r2SCAN gives monoclinic Ti2V2Mo3 (C2/m, #12) a mean net atomic charge of Ti from Bader analysis of 1.00 e, a mean net atomic charge of V from Bader analysis of -0.05 e and a mean net atomic charge of Mo from Bader analysis of -0.64 e.
r2SCAN gives tetragonal FeCo2Al3 (P4/mmm, #123) a mean net atomic charge of Fe from Bader analysis of -1.38 e, a mean net atomic charge of Co from Bader analysis of -2.11 e and a mean net atomic charge of Al from Bader analysis of 1.87 e.
r2SCAN gives monoclinic PdAg2Zn4 (P2/m, #10) a mean net atomic charge of Pd from Bader analysis of -0.47 e, a mean net atomic charge of Ag from Bader analysis of -0.15 e and a mean net atomic charge of Zn from Bader analysis of 0.19 e.
r2SCAN predicts that Cu7Au3Al4 (C2/m) has a mean net atomic charge of Cu from Bader analysis of -0.41 e, a mean net atomic charge of Au from Bader analysis of -1.26 e and a mean net atomic charge of Al from Bader analysis of 1.65 e.